Calculated properties

## CaAlAs (Pnma)
r²SCAN results
size of the Al NMR quadrupolar coupling C_Q: 9.94 MHz
highest zero-field quadrupole resonance frequency of the Al nuclei: 2.84 MHz
principal component of the electric field gradient at the arsenic site: 11.4 ×10²¹ V/m²
(V_xx − V_yy)/V_zz at the As site: 0.19
size of the As NMR quadrupolar coupling C_Q: 85.5 MHz
highest zero-field quadrupole resonance frequency of the As nuclei: 43.0 MHz